DFT results

Calculations on Pb2ZnSnSe4 (space group P2/m) with r²SCAN yield a crystallographic density D_x of 7.272 g/cm³, an average distance from each atom to its closest neighbor of 2.881 Å, a lattice constant a of 7.230 Å, a unit-cell edge length b of 4.179 Å, a unit cell dimension c of 7.314 Å and a lattice parameter β (conventional cell) of 109.1 degrees.
Calculations on Y3BiO4Se2 (space group Amm2, #38) with HSE yield a crystallographic density D_x of 6.543 g/cm³, an average distance from each atom to its closest neighbor of 2.425 Å, a lattice constant a of 5.407 Å, a unit-cell edge length b of 5.411 Å, a unit cell dimension c of 12.10 Å and an average distance between Bi and its 4 nearest neighbours of 2.241 Å.
With r²SCAN, we obtain for VMnGa2 (space group F-43m) (remark: doubtful: a missing or small moment may come from starting with too little spin, or none) a crystallographic density D_x of 7.997 g/cm³, an average distance from each atom to its closest neighbor of 2.548 Å, a lattice constant a of 5.884 Å and an average of the 8 shortest interatomic distances from the Ga site of 2.548 Å.
Calculations on the magnesium vanadium sulfide MgV2S4 (space group C2/m, #12) with r²SCAN (remark: doubtful: a missing or small moment may come from starting with too little spin, or none) yield a crystallographic density D_x of 3.641 g/cm³, an average distance from each atom to its closest neighbor of 2.391 Å, a lattice constant a of 13.15 Å, a unit-cell edge length b of 3.318 Å, a unit cell dimension c of 5.793 Å and a lattice parameter β (conventional cell) of 113.4 degrees.
Calculations on the lanthanum gallium selenide LaGaSe2 (space group R-3m, #166) with HSE yield a crystallographic density D_x of 5.119 g/cm³, an average distance from each atom to its closest neighbor of 3.057 Å, a lattice constant a of 4.355 Å, a unit cell dimension c of 21.72 Å and an average of the 6 shortest interatomic distances from the La site of 3.014 Å.
With r²SCAN, we obtain for the sodium indium tin fluoride NaInSnF6 (space group P312, #149) a crystallographic density D_x of 3.789 g/cm³, an average distance from each atom to its closest neighbor of 2.102 Å, a lattice constant a of 5.800 Å and an average of the 6 shortest interatomic distances from the Sn site of 1.981 Å.
Calculations on KSnClI2 (space group P21/m) with rVV10 yield a crystallographic density D_x of 4.161 g/cm³, an average distance from each atom to its closest neighbor of 2.945 Å, a lattice constant a of 8.905 Å, a unit-cell edge length b of 4.711 Å, a unit cell dimension c of 8.908 Å and a lattice parameter β (conventional cell) of 107.3 degrees.
Calculations on cubic Laves phase ZrCo2 (uniaxial strain ∥ [001]: -0.8%) with r²SCAN yield a crystallographic density D_x of 8.703 g/cm³, an average distance from each atom to its closest neighbor of 2.548 Å, a shortest bond length from Co to its first coordination sphere of 2.412 Å, a maximum first-shell bond length around cobalt of 2.425 Å and a mean ε_trans of 0.264 %. In experiments on unstrained ZrCo2 (Fd-3m), the density is 8.46 g/cm³.
Calculations on AlSbO3 (space group R3m) with r²SCAN yield a crystallographic density D_x of 5.761 g/cm³, an average distance from each atom to its closest neighbor of 1.891 Å, a lattice constant a of 5.387 Å, a unit cell dimension c of 6.770 Å and an average of the 6 shortest interatomic distances from the Al site of 1.939 Å.
With HSE, we obtain for CsBaBr3 (space group R-3c) a crystallographic density D_x of 3.583 g/cm³, an average distance from each atom to its closest neighbor of 3.279 Å, a lattice constant a of 8.843 Å, a unit cell dimension c of 20.94 Å and an average of the 6 shortest interatomic distances from the Ba site of 3.194 Å. As measured, CsBaBr3 (phase not stated) has a density of 3.8 g/cm³ (single crystal, Eu-doped).
With GGA-PBEsol, we obtain for manganese telluride (space group P63/mmc, #194) (remark: not the ground state) a crystallographic density D_x of 7.310 g/cm³, an average distance from each atom to its closest neighbor of 2.767 Å, a lattice constant a of 4.130 Å, a unit cell dimension c of 5.614 Å and an average of the 8 shortest interatomic distances from the Mn site of 2.777 Å. Measurements on MnTe (hexagonal, P63/mmc) find a density of 6 g/cm³ (298 K).
Calculations on Pb3Ge2SeTe4 (space group R3m) with GGA-PBEsol yield a crystallographic density D_x of 7.711 g/cm³, an average distance from each atom to its closest neighbor of 3.039 Å, a lattice constant a of 4.337 Å, a unit cell dimension c of 53.78 Å and an average of the 6 shortest interatomic distances from the Ge site of 2.983 Å.